Computed values

InSnBi in P3m1, No. 156, (11-20) facet, 5.1 Å film | TM (remark: doubtful) | vacuum work function 3.71 eV
ZnAl3 in C2/m, No. 12, (010) facet, 8.4 Å film | LDA | vacuum work function 4.06 eV
AuIn in P6_3/mmc, No. 194, (10-10) facet, 7.4 Å film | r2SCAN+SOC | vacuum work function 4.01 eV
Au4Ag in C2/m, No. 12, (110) facet, 10.3 Å film | r2SCAN+SOC | vacuum work function 4.86 eV
Ti2PS2 in R-3m, No. 166, free-standing 2D crystal, 2 layers | LDA | vacuum work function 5.82 eV
LaIrGe2Si in I4mm, No. 107, (100) facet, 4.4 Å film | GGA-PBEsol | vacuum work function 4.26 eV
Ti5Co4Cu in P4/mmm, No. 123, (110) facet, 4.1 Å film | GGA-PBEsol | vacuum work function 4.12 eV
MoRu3Al2 in P4/mmm, No. 123, (110) facet, 4.2 Å film | HSE | vacuum work function 4.80 eV
Ca2YAu3 in Cmmm, (010) surface, 22.8 Å film | r2SCAN+SOC | vacuum work function 2.94 eV
NiAu2Zn, (110) slab, about 8 Å thick | TM | vacuum work function 4.87 eV
Sc4Cu2ZnAl in R-3m, No. 166, (11-20) facet, 7.0 Å film | HSE | vacuum work function 3.88 eV
ordered Hf0.5Ti0.5Se2 in Imma, No. 74, (110) facet, 12.9 Å film | GGA-PBEsol | vacuum work function 5.38 eV
MgAg2Cu, (110) slab, about 11 Å thick, with Au for the outermost Ag | LDA | vacuum work function 4.32 eV
Hf2ZnN in R-3m, No. 166, (11-20) facet, 8.0 Å film | HSE | vacuum work function 3.22 eV
TiV5, (110) film, about 14 Å thick ({211} on the underlying cubic axes), with Cr for the outermost V | HSE | vacuum work function 4.25 eV
AlPSiS, neutral antisite Si on the Al sublattice in a sheet, 48-atom cell | WC (remark: doubtful) | vacuum work function 4.15 eV
NiAuSn6 in R-3, (10-10) surface, 3.7 Å film | r²SCAN | vacuum work function 4.45 eV
MgSc2Hf in P4/mmm, No. 123, (110) facet, 9.0 Å film | r²SCAN | vacuum work function 3.35 eV
Ta5W2 in R-3m, (0001) surface, 13.0 Å film | r2SCAN+rVV10 | vacuum work function 3.84 eV
YZr5N6 in C2/m, (010) surface, 9.7 Å film | LDA | vacuum work function 3.24 eV
TiTa2Si2 in P4/mbm, No. 127, (100) facet, 13.2 Å film | r²SCAN | vacuum work function 4.28 eV
LaRuIrGa2 in I-4m2, No. 119, (100) facet, 8.7 Å film | GGA-PBEsol | vacuum work function 4.21 eV
Cs2TlSb in Imm2, (100) surface, 6.9 Å film | r²SCAN | vacuum work function 2.28 eV
ordered YTe0.5S0.5 in P6_3/mmc, No. 194, (11-20) facet, 6.0 Å film | HSE | vacuum work function 2.76 eV